tetragonal CsK2AsO4 in I-42m, No. 121 by DFT-LDA => electron effective mass m* 0.42 m_e